Calculated properties

| Formula | Symmetry | Theory | Remark | Single-crystal elastic constant C11 [GPa] | Single-crystal elastic constant C12 [GPa] | Single-crystal elastic constant C13 [GPa] | Single-crystal elastic constant C33 [GPa] | Single-crystal elastic constant C44 [GPa] | Single-crystal elastic constant C66 [GPa] |
|---|---|---|---|---|---|---|---|---|---|
| cubic Cs2KMnF6 | - | revTPSS | in the listed cell's axes, as a mean over any domains of the calculated I4/mmm structure | 60.8 | 16.7 | 16.7 | 60.8 | 12.8 | 12.8 |
| orthorhombic MgFe2O4 (magnesium ferrite) | Imma, #74 | LAK | in the model cell's axes, which needn't be the real crystal's | 304 | 101 | 132 | 271 | 103 | 63.7 |
| cubic silicon hexaboride | - | revPBE+D3 | D3 may have made this false; from a calculation that gave no moduli | 444 | 35.2 | 35.2 | 444 | -13.0 | -13.0 |
| monoclinic B4C (tetraboron carbide) | Cm, #8 | PBE0 | in the model cell's axes, which needn't be the real crystal's | 530 | 103 | 95.5 | 588 | 217 | 201 |